Simulation summary

trigonal Sr3Fe2HfO9 (space group P-3m1) / r2SCAN+U / density of states at the Fermi level with spin-orbit coupling 0.06 per eV per atom
orthorhombic MnTaTe5 (space group Cmcm) / r2SCAN+rVV10 / density of states at the Fermi level with spin-orbit coupling 0.22 per eV per atom
monoclinic Y4RhTe2S (space group P2/m) / r2SCAN+rVV10 / density of states at the Fermi level with spin-orbit coupling 0.55 per eV per atom
orthorhombic YHf2Sn (space group Cmcm) / r2SCAN meta-GGA / density of states at the Fermi level with spin-orbit coupling 0.53 per eV per atom
tetragonal PuMo2Si2C (space group P4/mmm) / r2SCAN meta-GGA / density of states at the Fermi level with spin-orbit coupling 0.36 per eV per atom
tetragonal Sr2MgPt4Sn3 (space group P-4m2) / r2SCAN meta-GGA / density of states at the Fermi level with spin-orbit coupling 0.50 per eV per atom
NiAsTe (space group P21/c) / r2SCAN meta-GGA / density of states at the Fermi level with spin-orbit coupling 0.57 per eV per atom
monoclinic PtAu2Ga2Sn2 (space group C2/m) / r2SCAN meta-GGA / density of states at the Fermi level with spin-orbit coupling 0.37 per eV per atom
orthorhombic Ir5PtAl6 (space group Cmmm) / r2SCAN meta-GGA / density of states at the Fermi level with spin-orbit coupling 0.23 per eV per atom / cohesive energy per atom with spin-orbit coupling (SOC) 5.87 eV atom⁻¹
tetragonal ordered Hf0.5Ti1.5Pd (space group P4mm) / r2SCAN meta-GGA / density of states at the Fermi level with spin-orbit coupling 0.62 per eV per atom
ScHfCu10 (space group Pmmm) / r2SCAN meta-GGA / density of states at the Fermi level with spin-orbit coupling 0.65 per eV per atom / cohesive energy per atom with spin-orbit coupling (SOC) 4.16 eV atom⁻¹
tetragonal AcHg2F8 (space group I422) / r2SCAN meta-GGA / density of states at the Fermi level with spin-orbit coupling 0.78 per eV per atom
tetragonal Ta2VRu5B2 (space group P4/mbm) / r2SCAN meta-GGA / density of states at the Fermi level with spin-orbit coupling 0.24 per eV per atom / cohesive energy per atom with spin-orbit coupling (SOC) 6.84 eV atom⁻¹
orthorhombic CuSbTe (space group Pnma) / r2SCAN+rVV10 / density of states at the Fermi level with spin-orbit coupling 0.04 per eV per atom
tetragonal Sr2AgGa3Sn4 (space group P-4m2) / r2SCAN meta-GGA / density of states at the Fermi level with spin-orbit coupling 0.28 per eV per atom
orthorhombic La2FeIrSi4 (space group Amm2) / r2SCAN meta-GGA / density of states at the Fermi level with spin-orbit coupling 0.48 per eV per atom / cohesive energy per atom with spin-orbit coupling (SOC) 5.44 eV atom⁻¹
monoclinic PtAu2Sn4 (space group C2/m) / r2SCAN meta-GGA / density of states at the Fermi level with spin-orbit coupling 0.40 per eV per atom
hexagonal Mg3RhIr2In3 (space group P-62m) / r2SCAN meta-GGA / density of states at the Fermi level with spin-orbit coupling 0.39 per eV per atom
Ta3Nb4W (space group P4/mmm) / r2SCAN meta-GGA / density of states at the Fermi level with spin-orbit coupling 1.19 per eV per atom / cohesive energy per atom with spin-orbit coupling (SOC) 6.94 eV atom⁻¹
hexagonal YHf (space group P-6m2) / r2SCAN meta-GGA / density of states at the Fermi level with spin-orbit coupling 1.30 per eV per atom / cohesive energy per atom with spin-orbit coupling (SOC) 4.85 eV atom⁻¹
AuIr2Te4 (space group Fd-3m) / r2SCAN+rVV10 / density of states at the Fermi level with spin-orbit coupling 0.34 per eV per atom
monoclinic Ti4Nb2Sn3C3 (space group C2/c) / r2SCAN meta-GGA / density of states at the Fermi level with spin-orbit coupling 0.49 per eV per atom
MgMnPt2 (space group P4/mmm) / r2SCAN meta-GGA / density of states at the Fermi level with spin-orbit coupling 0.20 per eV per atom / cohesive energy per atom with spin-orbit coupling (SOC) 4.60 eV atom⁻¹
CaIr4Ge6 (space group I-42m) / r2SCAN meta-GGA / density of states at the Fermi level with spin-orbit coupling 0.15 per eV per atom